DFT results

Crystal	Space group	Case	Theory	Result
MgCu₂SiSeS₃	Cm	Vac_Se defect	r²SCAN with HSE06 band edges	zero-phonon line (ZPL) for electron capture at q = +2 1.77 eV; lattice reorganization energy λ (e⁻ capture, initial q = +2) 0.44 eV; mean phonon energy Eph for capture of an electron by the +2 charge state 34 meV; lower bound on the HR factor for electron capture at charge +2 13.2; classical barrier height Eb for radiationless electron capture at defect charge +2 0.99 eV; emission peak energy for radiative electron capture in charge state +2 1.33 eV
magnesium mercury zinc selenide MgHgZn₂Se₄	I4̄2m	Vac_Se defect, under the most favorable growth conditions for the defect	r²SCAN+rVV10 with HSE06 band edges	formation energy (charge +2, Fermi level at VBM) 0.49 eV; formation energy (charge +1, Fermi level at VBM) 1.64 eV; formation energy (charge 0, Fermi level at VBM) 1.85 eV; formation energy (charge -1, Fermi level at VBM) 4.34 eV; formation energy (charge -2, Fermi level at VBM) 6.37 eV
C₂H₅ClN₆PbS	P2₁/c	-	r²SCAN+rVV10	single-layer thickness (outermost atoms, center to center) 8.33 Å; interlayer spacing in the crystal 9.08 Å; shortest distance between atoms in adjacent layers 2.25 Å
La₃CBi (001) surface	Pnma	terminated by La over Bi	r²SCAN+rVV10	displacement of surface lanthanum atoms away from the middle of the slab -0.03 Å